Simulation summary

Calculations on HfCl4 adsorbed on a full inhibitor layer of (dimethylamino)trimethylsilane (bound by SiMe3(NMe2) → SiC5H14N* + ½ H2; 1.9 per nm²), less one molecule per cell, on clean Cu(110) surface (1.08 nm² cell) with rev-vdW-DF2//r2SCAN+rVV10 (remark: not checked against measurements; the inhibitors move aside, over an unknown barrier) yield a molecular E_ads, negative for exothermic adsorption of -1.84 eV.

With optB88-vdW//r2SCAN+rVV10, we obtain for H2 adsorbed on methylated amorphous SiO2 (a model of SiOCH), with 2.8 Si-CH3 and 1.4 OH per nm², carrying the product of O-H* + Ru(EtCp)(NC4H4) → O-Ru(EtCp)* + pyrrole (1.45 nm² cell) (remark: not checked against measurements; one patch of a glass that a learned potential made; the reference surface relaxed to a lower form; the slab may have a lower form) a molecular E_ads, negative for exothermic adsorption of -0.48 eV.

Calculations on H2 adsorbed on a full inhibitor layer of 1-hexyne (bound by BuCCH → C6H9* + ½ H2; 5.4 per nm²) on clean W(110) surface (1.48 nm² cell) with r2SCAN+rVV10 (remark: this method missed its lab check on layers' densities and losses) yield a molecular E_ads, negative for exothermic adsorption of -0.02 eV.

Calculations on dicobalt hexacarbonyl tert-butylacetylene adsorbed on a full inhibitor layer of aniline (bound by aniline → C6H6N* + ½ H2; 1.9 per nm²) on clean Ru(0001) surface (1.57 nm² cell) with optB88-vdW//r2SCAN+rVV10 (remark: not checked against measurements) yield a molecular E_ads, negative for exothermic adsorption of -1.29 eV.